First-principles data

| Crystal | Symmetry | Case | Theory | Remark | Result |
|---|---|---|---|---|---|
| Al3In2N5 | Immm | - | LDA | doubtful | hole effective mass (harmonic mean over directions) 0.584 m_e |
| Hf5TiRh8In2 | P2/m | -1.2% biaxial strain in the (100) plane | r2SCAN | - | cell parameter a 8.019 Å; unit-cell edge length b 4.455 Å; cell parameter along the c axis 7.956 Å; crystallographic density Dx 12.43 g/cm3; mean nearest-neighbour distance 2.676 Å; minimum first-shell coordination distance d_min of In 2.839 Å |
| Y2TiIr3 | P4/mmm | - | PBEsol | - | elastic stiffness constant C33 287.5 GPa; elastic stiffness constant C44 60.04 GPa; Hill-averaged Poisson ratio 0.330; longitudinal wave speed cL in a polycrystal 4.457 km/s; speed of sound (shear waves, polycrystal) 2.244 km/s; elastic Debye temperature θD 287.6 K |
| ScAg5 | C2/m | - | PET-MAD-S 1.6 (machine-learned potential) | - | lowest zone-center optical phonon frequency (negative if imaginary) 83.53 cm-1 |